Calculated properties

Calculations on polar orthorhombic (Pca21) ZrO2 with Al on 12.5% of the cation sites and F on 6.25% of the anion sites (stress-free, one quasi-random Zr28Al4O60F4 cell) with DFT (LDA) (remark: not checked against measurements; the polar phase is strongly distorted; a more distorted form of the stress-free polar phase is lower) yield a mean optical permittivity of 5.10.

Calculations on tetragonal (P42/nmc) ZrO2 with N on 3.12% of the anion sites and compensating vacancies on 1.56% of the O sites (stress-free, Zr32O61N2 cell) with hybrid DFT (HSE06) (remark: not checked against measurements) yield a mean optical permittivity of 4.83.

With r2SCAN+rVV10, we obtain for Ti-doped tetragonal ZrO2 (P42/nmc) with 12.5% of the cation sites substituted (in-plane lattice fixed to the polar phase's (111) plane at +2% biaxial strain, most stable orientation of this phase, one Zr28Ti4O64 special quasirandom structure) (remark: not checked against measurements; the tetragonal cell is distorted, and is tetragonal only on average) a mean optical permittivity of 5.16.

Calculations on aluminum- and cerium-doped Pca2_1 ZrO2 with the two dopants on 6.25% and 3.12% of the cation sites respectively and 1.56% of the O sites vacant for charge compensation (zero stress, one Zr29Al2CeO63 special quasirandom structure (SQS)) with DFT (r2SCAN) (remark: not checked against measurements) yield a mean optical permittivity of 5.00.

Calculations on tetragonal (P42/nmc) HfO2 with uncompensated O vacancies on 3.12% of the O sites (fully relaxed Hf32O62 supercell) with DFT (LDA) (remark: not checked against measurements) yield a mean optical permittivity of 5.68.

With DFT-PBEsol, we obtain for tetragonal (P42/nmc) HfO2 doped with Si on 6.25% of the cation sites, plus uncompensated vacancies on 3.12% of the O sites (zero stress, one Hf30Si2O62 special quasirandom structure (SQS)) (remark: not checked against measurements; the tetragonal cell is distorted, and is tetragonal only on average; the cell is held, and may deform if free) a mean optical permittivity of 5.49.

Calculations on P42/nmc-phase ZrO2 whose cation sites are 6.25% Zn and whose O sites are 3.12% vacant, the vacancies compensating the dopant (zero stress, one Zr30Zn2O62 special quasirandom structure (SQS)) with DFT (r2SCAN) (remark: not checked against measurements) yield a mean optical permittivity of 4.97.

Calculations on tetragonal (P42/nmc) HfO2 with Si on 3.12% of the cation sites and uncompensated vacancies on 3.12% of the O sites (stress-free, one quasi-random Hf31SiO62 cell) with DFT-PBEsol (remark: not checked against measurements; the cell is held, and may deform if free) yield a mean optical permittivity of 5.51.